Simulation summary

## Mg4IrCuSn2 (P-6m2)
r²SCAN results
crystal density: 6.365 g/cc
average nearest-neighbor distance: 2.706 Å
a-axis lattice constant: 4.544 Å
lattice constant c: 8.613 Å
Cu-site bond length averaged over the 11 nearest neighbours: 2.908 Å

## Mn2Co3Al (Cmmm)
r²SCAN results
remark: without LO-TO splitting
top zone-centre optical mode: 375 cm-1

## Al2InB2N5 (Imm2)
DSH results
computed minimum vertical band gap: 4.127 eV

## BiBaO2I (I4mm)
r²SCAN results
static dielectric constant ε0: 27

## barium copper silver carbide (Ba2CuAgC) (P4/mmm)
PBEsol results
lowest optical phonon frequency at Γ (imaginary shown as negative): 31.22 cm-1

## W2GeC (P63/mmc)
PBEsol results
lowest optical phonon frequency at Γ (imaginary shown as negative): 56.22 cm-1

## MnRhTe (F-43m)
LDA results
volume: 18 Å³/atom

## Ru-Rh compound Ru7Rh (Fmm2)
HSE06 results
computed band-gap energy: 0.0 eV

## SnZrS3Te (P3m1)
r²SCAN+rVV10 results
remark: without LO-TO splitting
top zone-centre optical mode: 336 cm-1

## Ag-Cu compound AgCu5 (Cmmm)
PBEsol results
volume: 12 Å³/atom

## wurtzite SiGe (P63mc), [11-20], [0001] shear strain component = +1.2%
PBEsol results
E(ε) − E(0): 0.428 meV atom⁻¹
shear stress component: 0.537 GPa

## Mg2SeS3 (Pm)
PET-MAD-S 1.6 (machine-learned potential) results
E_form: -1.0 eV/atom

## Fe3Pt2Pd (P4/mmm)
PBEsol+DMFT results
largest lasting magnetic moment of any d shell in the paramagnetic regime: 2.739 μ_B
maximum instantaneous local moment of a d shell: 2.908 μ_B

## Pb2ZnBr5Cl (Cm)
PBEsol results
E_form: -1.0 eV/atom

## Mg3Hg2ZnS6 (P3m1)
PET-MAD-S 1.6 (machine-learned potential) results
volume: 23 Å³/atom

## ErBa2SbO6 (Fm-3m)
HSE06 results
largest local magnetic moment (spin contribution): 2.955 μ_B

## sodium copper vanadium selenide (NaCu2VSe4) (P-42m), fixed AgCu2VSe4 cell
PBEsol results
computed minimum vertical band gap: 1.109 eV

## In3NaP2Te2 (P-4m2)
DD-r²SCANH results
computed minimum vertical band gap: 1.534 eV

## inverse Heusler GaNiFe2
r²SCAN results
E_form: -0.2 eV/atom

## zinc chromate (ZnCrO4) (P2/c)
r²SCAN results
volume: 10 Å³/atom

## hafnium tin selenide (Hf5SnSe12) (F222)
HSE06 results
conduction-band effective mass: 0.52 m_0

## Nb-Ag compound NbAg2 (P6/mmm)
MACE-MPA-0 (machine-learned potential) results
maximum phonon frequency at Γ (simulation cell): 185.7 cm-1

## H6S2IBr (R3m)
LAK results
remark: doubtful: it includes the strain energy of another functional's geometry
E_form: -0.3 eV/atom

## Mo-Pd-Zn compound MoPd6Zn (P4/mmm)
HSE06 results
DOS near EF (about ±0.2 eV): 0.232 states/eV per atom
Hill-averaged shear modulus GH: 85.34 GPa
Young's modulus (Voigt–Reuss–Hill average): 222.3 GPa
elastic constant C11: 277.0 GPa
elastic constant C12: 152.3 GPa
elastic constant C13: 144.0 GPa